Calculations on a (110) slab of L21 MnRu2Ga (6.3 Å thin film) with PBEsol (remark: not the ground state) yield a work function Φ of 4.72 eV.

Calculations on a (100) slab of SrMg2PtGe (No. 107) (6.6 Å thin film) with optB86b-vdW yield a density of states within about 0.2 eV of the Fermi energy of 0.604 states/eV per atom.

With r2SCAN, we obtain for a neutral Sb antisite on the Ga site (Sb_Ga) (site 4 of 6) in Ga6P4AsSb (No. 6) (24-atom supercell, referenced to the pure elements) a formation energy of 2.75 eV.

Calculations on As substituting for Al in Cu2Sb-type MnAlGe (P4/nmm) (1 in 8) with HSE06 (remark: doubtful: it includes the strain energy of another functional's geometry) yield an energy of substitution of 0.46 eV.

With HSE06, we obtain for a Cu substitutional on Cd (Cu_Cd) (site 1 of 6) in Cd8S5SeTe2 (No. 25) (1/16 substitution) a calculated largest eigenvalue gap in the neighborhood of the Fermi level of 1.125 eV and a calculated occupied-unoccupied gap of 0.000 eV.

Calculations on a Bi substitutional on Hf (Bi_Hf) in tetragonal hafnium oxide (1/16 substitution) with r²SCAN+D3(BJ)-ATM yield an energy of substitution of 8.90 eV.

Calculations on an In substitutional on Sb (In_Sb) (8-fold site) in UAuSb2 (No. 129) (1/16 substitution) with PBEsol yield an energy of substitution of 0.61 eV.

With r2SCAN, we obtain for SrZnGa (No. 44) a density of states within about 0.4 eV of the Fermi energy of 0.401 states/eV per atom.

Calculations on the (110) surface of V5MoMn4 (P4/mmm) (8.1 Å film) with PBEsol yield a surface energy of 3.20 J m-2.

With HISS, we obtain for an Ag substitutional on Rh (Ag_Rh) (site 2 of 3) in Sr2Rh4NiSb3 (No. 21) (1/12 substitution) a density of states within about 0.4 eV of the Fermi energy of 0.437 states/eV per atom, a spin polarization ratio near the Fermi energy of 6.42 %, a total magnetization of the cell of 5.453 μ_B and a largest local magnetic moment (spin contribution) of 1.003 μ_B.

Calculations on a neutral Zn antisite on the Mg site (Zn_Mg) in Ca5MgZn2 (No. 69) (supercell of 32 atoms) with PBEsol yield a density of states within about 0.4 eV of the Fermi energy of 0.975 states/eV per atom.

Calculations on GaAl3P2Sb2 (No. 8) with HISS yield a calculated minimum vertical band gap of 1.742 eV.